First-principles data

DFT-r2SCAN predicts that Li2ZnSnS4 [Pmn21] has a piezoelectric d coefficient for hydrostatic loading of 0.8 pC/N, a minimum principal converse piezoelectric coefficient d with the field along the polar axis of -4.3 pC/N, a maximum shear piezoelectric coefficient of 9.6 pC/N and a maximum thickness-shear electromechanical coupling coefficient k² of 2.6 %. DFT-r2SCAN gives monoclinic Cu2CdSiSe2S2 [C2] a piezoelectric d coefficient for hydrostatic loading of 0.3 pC/N, a minimum principal converse piezoelectric coefficient d with the field along the polar axis of -2.9 pC/N, a maximum shear piezoelectric coefficient of 6.7 pC/N, a maximum thickness-shear electromechanical coupling coefficient k² of 1.6 % and a piezoelectric sensing figure of merit of a clamped film of 2.8 GV/m.